Formula	Method	Remark	Formation energy relative to Al(s), CH4(g), HCl(g) and H2(g) [eV]
AlH(CH3)2Cl adsorbed on Al/Ru-terminated RuAl(110)	rev-vdW-DF2	this method missed its lab check; some starts fell apart, so it may be short-lived	-1.92